Computed values

At the r²SCAN+rVV10 level, Zn2TeS (space group Cm) shows a formation energy of -0.71 eV per atom. At the DFT-r2SCAN level, MgHf2N3 (150) (space group Immm) shows a work function φ of 2.20 eV. According to DFT-HSE06, ScMo2O6 (space group P2_1/c) has a formation energy of -2.39 eV per atom. According to DFT-r2SCAN, Sc4PSe3 (space group Cmmm) has a V/N of 20.0 Å³ per atom. According to strained cells' stresses (r²SCAN+rVV10), NaBeAs (space group P6_3/mmc) has an input longitudinal modulus for the AMSET calculation of 101 GPa. According to DFT-r2SCAN, Ti2CrB2 (space group P4/mbm) has a V/N of 10.8 Å³ per atom. According to strained cells' levels (r²SCAN, without spin-orbit coupling), LaGeSe3 (space group P2_1/c) has a DP constant for holes of 0.9 eV. In experiments on P2H (phase not stated), the density is 1.83 g/cm³ (292 K). At the r²SCAN+rVV10 level, P2H (space group C2/m) shows a D_calc of 2.07 g/cm³, a formation energy with respect to competing phases of 12 meV/atom and a cohesive energy per atom of 3.14 eV per atom. At the DFT-r2SCAN level, Sc2Os12P7 (space group P-6) shows a formation energy of -0.43 eV per atom. At the DFT-r2SCAN level, CaZnOSe (space group P63mc) shows a hydrostatic piezoelectric strain constant of 3.0 pC/N, a lowest eigenvalue of the piezoelectric strain tensor d_3jk (field along polar axis 3) of -5.4 pC/N, a highest piezoelectric charge constant in shear of 17.0 pC/N and a highest piezoelectric coupling k² for thickness-shear vibration of 8.5 %. According to a fit to the RPA's screening (on r²SCAN's bands), Zr3SnO8 (space group P-43m) has a screening parameter of 1.49 Å⁻¹. At the r²SCAN+rVV10 level, TaNbB (space group Cmcm) shows a modulus of rigidity of 127 GPa and a modulus of elasticity in tension of 324 GPa.